compound	system	method	remark	result
Al(N(CH3)2)3Cl adsorbed on the Al-terminated γ-TiAl(110) surface	-	rev-vdW-DF2	-	adsorbate net charge from Bader charge analysis -1.15 e; adsorption-induced work function shift Δφ for a surface area of 1.83 nm² per adsorbate -0.29 eV; highest harmonic vibrational frequency of the adsorbate 3070 1/cm
Ru(tmm) adsorbed on Al-terminated RuAl(100)	tmm: trimethylenemethane	rev-vdW-DF2	-	adsorbate net charge from Bader charge analysis -1.61 e; adsorption-induced work function shift Δφ for a surface area of 1.07 nm² per adsorbate 0.32 eV; highest harmonic vibrational frequency of the adsorbate 3112 1/cm
MeOH adsorbed on GaN(0001), with OH on three in four of the top Ga atoms and H2O on the rest	coverage 0.95 per nm², intact	r2SCAN+rVV10	the slab has an unscreened polarization field; the surface is metastable, as it has a lower form	Q_Bader(adsorbate), net 0.00 e; adsorption-induced vacuum level shift -0.37 eV
SiClI2 adsorbate on the silicon-terminated (111) face of TiSi2 in the C54 structure	-	rev-vdW-DF2	-	adsorbate net charge from Bader charge analysis -0.48 e; adsorption-induced work function shift Δφ for a surface area of 1.36 nm² per adsorbate 0.46 eV; highest harmonic vibrational frequency of the adsorbate 443 1/cm
SiMeCl3 adsorbed on bare Co(0001)	non-dissociative adsorption, θ = 1.19 nm⁻²	r2SCAN+rVV10	at best metastable, as a reacted form is lower in r2SCAN+rVV10	Q_Bader(adsorbate), net -0.04 e; Δφ upon adsorption -0.72 eV; modulus of the adsorbate's Hirshfeld-projected spin magnetic moment 0.05 μB
Rh(211) with adsorbed CCHC	-	rev-vdW-DF2	-	adsorbate net charge from Bader charge analysis -0.64 e; adsorption-induced work function shift Δφ for a surface area of 1.07 nm² per adsorbate -0.17 eV; highest harmonic vibrational frequency of the adsorbate 3021 1/cm
GeH4 on low-cristobalite SiO2(101) with OSiMe3 and OH densities of 2.4 and 2.4 per nm², respectively	non-dissociative adsorption, θ = 0.61 nm⁻²	r2SCAN+rVV10	one of several forms of this termination	Q_Bader(adsorbate), net 0.02 e; adsorption-induced vacuum level shift 0.06 eV
Mo(OH) adsorbed on the Mo/N-terminated (001) surface of β-Mo2N	-	rev-vdW-DF2	-	adsorbate net charge from Bader charge analysis -0.03 e; adsorption-induced work function shift Δφ for a surface area of 1.08 nm² per adsorbate 0.15 eV; highest harmonic vibrational frequency of the adsorbate 3706 1/cm
CH3N(C)CH2CH2N(CH3)CH3 adsorbed on Al/Ni-terminated NiAl(110)	-	rev-vdW-DF2	-	adsorbate net charge from Bader charge analysis -0.96 e; adsorption-induced work function shift Δφ for a surface area of 0.94 nm² per adsorbate -1.74 eV; highest harmonic vibrational frequency of the adsorbate 3026 1/cm
HfI4 adsorbed on clean Ge(100)-(2×2), primitive cell, buckled dimers	non-dissociative adsorption, θ = 0.78 nm⁻²	r2SCAN+rVV10	-	Q_Bader(adsorbate), net 0.07 e; adsorption-induced vacuum level shift -0.12 eV
SiH2I2 adsorbed on CH3-terminated Si(111), with one CH3 on each top Si atom	non-dissociative adsorption, θ = 0.87 nm⁻²	r2SCAN+rVV10	-	Q_Bader(adsorbate), net 0.02 e; adsorption-induced vacuum level shift -0.01 eV
SiHCl2* on Si-terminated HfSi(210) (cell axes b < c < a)	-	rev-vdW-DF2	-	adsorbate net charge from Bader charge analysis -0.78 e; adsorption-induced work function shift Δφ for a surface area of 1.07 nm² per adsorbate 0.25 eV; highest harmonic vibrational frequency of the adsorbate 2064 1/cm
Mo(C6H6)2 adsorbed on bare TiN(100)	coverage 0.86 per nm², intact	r2SCAN+rVV10	-	Q_Bader(adsorbate), net -0.06 e; Δφ upon adsorption -0.45 eV
EtCOOH adsorbed on bare cubic TaN(100), distorted	non-dissociative adsorption, θ = 0.65 nm⁻²	r2SCAN+rVV10	the thin slab distorts; the surface is metastable, as it has a lower form; at best metastable, as a reacted form is lower in r2SCAN+rVV10	Q_Bader(adsorbate), net -0.38 e; Δφ upon adsorption -0.27 eV
adsorbed AlCl2 on Al-terminated θ-CuAl2(001)	-	rev-vdW-DF2	-	adsorbate net charge from Bader charge analysis -0.15 e; adsorption-induced work function shift Δφ for a surface area of 1.46 nm² per adsorbate 0.62 eV; highest harmonic vibrational frequency of the adsorbate 499 1/cm
Mo(110) with adsorbed CH3NHCH2	-	rev-vdW-DF2	-	adsorbate net charge from Bader charge analysis -0.42 e; adsorption-induced work function shift Δφ for a surface area of 1.12 nm² per adsorbate -0.80 eV; highest harmonic vibrational frequency of the adsorbate 3334 1/cm
SiMe2Cl2 adsorbed on bare NiSi(010), in the setting Pnma, whose b is the shortest axis	non-dissociative adsorption, θ = 0.89 nm⁻²	r2SCAN+rVV10	the thin slab distorts; the surface is metastable, as it has a lower form; at best metastable, as a reacted form is lower in r2SCAN+rVV10	Q_Bader(adsorbate), net 0.00 e; Δφ upon adsorption -1.19 eV
Sc(CH3NC(CH3)NCH2)(Me-amd)2 adsorbed on Al/Sc-terminated Al3Sc(111)	Me-amd: N,N'-dimethylacetamidinate	rev-vdW-DF2	-	adsorbate net charge from Bader charge analysis -1.18 e; adsorption-induced work function shift Δφ for a surface area of 2.03 nm² per adsorbate -1.34 eV; highest harmonic vibrational frequency of the adsorbate 3061 1/cm
Ir(111) with adsorbed CCF3	-	rev-vdW-DF2	-	adsorbate net charge from Bader charge analysis -0.47 e; adsorption-induced work function shift Δφ for a surface area of 1.03 nm² per adsorbate 0.33 eV; highest harmonic vibrational frequency of the adsorbate 1177 1/cm
surface species SiI2N(C(CH3)(NCH3))(CH3) on Si-terminated CoSi2(111)	-	rev-vdW-DF2	-	adsorbate net charge from Bader charge analysis -0.33 e; adsorption-induced work function shift Δφ for a surface area of 1.12 nm² per adsorbate -0.88 eV; highest harmonic vibrational frequency of the adsorbate 3081 1/cm
HfCl4(ads) on clean Cu(100)	non-dissociative adsorption, θ = 0.99 nm⁻²	r2SCAN+rVV10	-	Q_Bader(adsorbate), net -0.44 e; Δφ upon adsorption 0.17 eV
TiCl4 on fluorinated α-Al2O3(0001), terminal F density 5.1 nm⁻², bridging F density 5.1 nm⁻²	non-dissociative adsorption, θ = 0.73 nm⁻²	r2SCAN+rVV10	-	Q_Bader(adsorbate), net 0.01 e; adsorption-induced vacuum level shift -0.78 eV
adsorbed cyclo-CH2CHCHCHCHCH on hexagonal MoSi2(10-11) with Si termination	-	rev-vdW-DF2	-	adsorbate net charge from Bader charge analysis -1.57 e; adsorption-induced work function shift Δφ for a surface area of 1.07 nm² per adsorbate -0.69 eV; highest harmonic vibrational frequency of the adsorbate 3070 1/cm
Ru(10-11) with adsorbed CHCHCHCCCHO	-	rev-vdW-DF2	-	adsorbate net charge from Bader charge analysis -1.25 e; adsorption-induced work function shift Δφ for a surface area of 0.93 nm² per adsorbate -0.71 eV; highest harmonic vibrational frequency of the adsorbate 3049 1/cm